- bare Mo(110) surface, reaction MoOCl4 → MoOCl3* + Cl* at a full inhibitor layer of pyridine (bound by pyridine → C5H4N* + ½ H2; 4.6 per nm²), 1.54 nm² cell, gas at 10 Pa: transition-state theory on optB88-vdW//r2SCAN+rVV10 (remark: not checked against measurements; a higher saddle may lie on the way; each molecule is taken to wait as the bound ion; from a constrained structure, not a true saddle; the adsorbed precursor is ionized, so this holds only at about one per cell; the product can fall back, so it assumes a further step that takes 1 s; the top may be a constrained point on the way into the layer; with estimated vibrations) log10 of the net rate per site in s⁻¹ at 250 °C, for this reaction in the absence of competing ones -10.4, log10 of the net rate per site in s⁻¹ at 400 °C, for this reaction in the absence of competing ones -5.4, log10 of the net rate per site in s⁻¹ at 550 °C, for this reaction in the absence of competing ones -3.7
- amorphous HfO$_2$ surface bearing 6.7 OH groups per nm², reaction O-H* + HfCp2Cl2 → O-Hf(C5H5)Cl2* + CpH (HfCp2Cl2 = dichlorobis(cyclopentadienyl)hafnium) at a full inhibitor layer of (dimethylamino)trimethylsilane (bound by SiMe3(NMe2) + H* → SiC3H9* + C2H7N; 2.5 per nm²), less one molecule per cell,, 1.19 nm² cell, gas at 10 Pa: transition-state theory on optB88-vdW//r2SCAN+rVV10 (remark: not checked against measurements; from a constrained structure, not a true saddle; one patch of a glass that a learned potential made; other bonds change too; with estimated vibrations) log10 of the net rate per site in s⁻¹ at 150 °C, for this reaction in the absence of competing ones -17.5, log10 of the net rate per site in s⁻¹ at 250 °C, for this reaction in the absence of competing ones -13.9, log10 of the net rate per site in s⁻¹ at 350 °C, for this reaction in the absence of competing ones -12.0
- clean (100)-oriented TiN surface, reaction RuO4 → RuO3* + O* at a full inhibitor layer of N,N-dimethylaniline (bound by PhNMe2 → C8H10N* + ½ H2; 2.2 per nm²), less one molecule per cell,, 1.78 nm² cell, gas at 10 Pa: transition-state theory on r2SCAN+rVV10 (remark: not checked against measurements; from a constrained structure, not a true saddle; its electronic state is in doubt; other bonds change too; with estimated vibrations) log10 of the net rate per site in s⁻¹ at 150 °C, for this reaction in the absence of competing ones 4.3, log10 of the net rate per site in s⁻¹ at 250 °C, for this reaction in the absence of competing ones 4.3, log10 of the net rate per site in s⁻¹ at 350 °C, for this reaction in the absence of competing ones 4.2
- amorphous Al$_2$O$_3$ surface bearing 7.2 OH groups per nm², reaction O-H* + MoCl5 → O-MoCl4* + HCl at a full inhibitor layer of pyrrole (bound by pyrrole + OH* → C4H4N* + H2O; 2.7 per nm²), less one molecule per cell,, 1.11 nm² cell, gas at 10 Pa: transition-state theory on optB88-vdW//r2SCAN+rVV10 (remark: not checked against measurements; an unconfirmed saddle; one patch of a glass that a learned potential made; the separated products may be too high; the slab has a lower form; with estimated vibrations) log10 of the net rate per site in s⁻¹ at 250 °C, for this reaction in the absence of competing ones 4.0, log10 of the net rate per site in s⁻¹ at 400 °C, for this reaction in the absence of competing ones 4.1, log10 of the net rate per site in s⁻¹ at 550 °C, for this reaction in the absence of competing ones 4.0
- amorphous SiO2 with 4.1 OH per nm², reaction Mo(CO)6 → Mo(CO)5* + CO at a full inhibitor layer of (dimethylamino)trimethylsilane (bound by SiMe3(NMe2) + H* → SiC3H9* + C2H7N; 2.8 per nm²), less one molecule per cell,, 1.45 nm² cell, gas at 10 Pa: transition-state theory on optB88-vdW//r2SCAN+rVV10 (remark: not checked against measurements; one patch of a glass that a learned potential made; the slab has a lower form; with estimated vibrations) log10 of the net rate per site in s⁻¹ at 150 °C, for this reaction in the absence of competing ones -7.3, log10 of the net rate per site in s⁻¹ at 250 °C, for this reaction in the absence of competing ones -5.9, log10 of the net rate per site in s⁻¹ at 350 °C, for this reaction in the absence of competing ones -4.9
- amorphous MoO$_3$ with 4.1 × 10¹⁴ OH/cm² (model of Mo native oxide), reaction C3H9OSi* + H* → C3H10OSi at a full inhibitor layer of (dimethylamino)trimethylsilane (bound by SiMe3(NMe2) + H* → SiC3H9* + C2H7N; 2.7 per nm²), 1.46 nm² cell: transition-state theory on ωB97M-V//r2SCAN+rVV10 (remark: r2SCAN+rVV10 missed its lab check on layers' densities and losses; an approximate top, which may be no true saddle; one patch of a glass that a learned potential made; the loss may only thin the layer; with estimated vibrations) log10 of the net rate per site in s⁻¹ at 150 °C, for this reaction in the absence of competing ones -0.5, log10 of the net rate per site in s⁻¹ at 250 °C, for this reaction in the absence of competing ones 2.2, log10 of the net rate per site in s⁻¹ at 350 °C, for this reaction in the absence of competing ones 4.0, log10 of the net rate per site in s⁻¹ at 450 °C, for this reaction in the absence of competing ones 5.3
- bare W(110) surface, reaction SiMe2(C2H4CF3)(NMe2) → C7H15F3NSi* + H* (by C-H scission; SiMe2(C2H4CF3)(NMe2) = (dimethylamino)dimethyl(3,3,3-trifluoropropyl)silane), 1.13 nm² cell, gas at 10 Pa: transition-state theory on rev-vdW-DF2//r2SCAN+rVV10 (remark: this method missed its lab check on sticking probabilities; assumes that the H is carried off) log10 of the net rate per site in s⁻¹ at 150 °C, for this reaction in the absence of competing ones 4.3, log10 of the net rate per site in s⁻¹ at 250 °C, for this reaction in the absence of competing ones 4.2, log10 of the net rate per site in s⁻¹ at 350 °C, for this reaction in the absence of competing ones 3.8, log10 of the net rate per site in s⁻¹ at 450 °C, for this reaction in the absence of competing ones 2.9
- bare Ru(0001) surface, reaction Ru(EtCp)2 → C14H17Ru* + H* (by C-H scission; Ru(EtCp)2 = bis(ethylcyclopentadienyl)ruthenium) at a full inhibitor layer of 1,3-dimethylimidazol-2-ylidene (bound by IMe → C5H7N2* + ½ H2; 3.8 per nm²), 1.57 nm² cell, gas at 10 Pa: transition-state theory on r2SCAN+rVV10 (remark: not checked against measurements; a higher saddle may lie on the way; assumes that the H is carried off; with estimated vibrations) log10 of the net rate per site in s⁻¹ at 150 °C, for this reaction in the absence of competing ones -24.4, log10 of the net rate per site in s⁻¹ at 250 °C, for this reaction in the absence of competing ones -20.1, log10 of the net rate per site in s⁻¹ at 350 °C, for this reaction in the absence of competing ones -17.1